DFT results

* Al₄C₂SSe [I4̄]: DFT (r2SCAN) bulk modulus 116 GPa
* Pd₂Ta [Immm]: DFT (PBEsol) bulk modulus 233 GPa
* CaInNO [Pca2₁]: SevenNet-l3i5 (machine-learned potential) bulk modulus 88 GPa
* BaO₃Sr₃ [Ima2]: SevenNet-l3i5 (machine-learned potential) bulk modulus 43 GPa
* Mo2OsTe4 [P-1]: PET-OMat-S (machine-learned potential) bulk modulus 38 GPa
* Pt5Al6 [Immm]: MACE-MPA-0 (machine-learned potential) bulk modulus 166 GPa
* CCo₂La₂Si₂ [C2/m]: PET-OMat-S (machine-learned potential) bulk modulus 94 GPa
* CuPt₂Zn [Cmmm]: DFT (PBEsol) bulk modulus 215 GPa